First-principles data

[r2SCAN+rVV10] Sn3Ge3Cl16 (P1, triclinic): mean nearest-neighbour (NN) distance of germanium for a coordination number of 3 = 2.289 angstrom
[r2SCAN+rVV10] Ge3Cl8 (P2_1/c, monoclinic): mean nearest-neighbour (NN) distance of germanium for a coordination number of 3 = 2.363 angstrom
[r2SCAN] Ba2GeP2 (P2_1/c, monoclinic): mean nearest-neighbour (NN) distance of germanium for a coordination number of 3 = 2.341 angstrom
[r2SCAN] Pt2La2SiGe3 (Amm2, orthorhombic): mean nearest-neighbour (NN) distance of germanium for a coordination number of 3 = 2.521 angstrom
[HSE06] Hg2Ag4SiGeS6Te2 (Pm, monoclinic): mean nearest-neighbour (NN) distance of germanium for a coordination number of 3 = 2.230 angstrom, mean nearest-neighbour (NN) distance of silicon for a coordination number of 3 = 2.135 angstrom
[r2SCAN+rVV10] SnCa3Ge5P6 (Cm, monoclinic): mean nearest-neighbour (NN) distance of germanium for a coordination number of 3 = 2.499 angstrom, mean nearest-neighbour (NN) distance of tin for a coordination number of 3 = 2.661 angstrom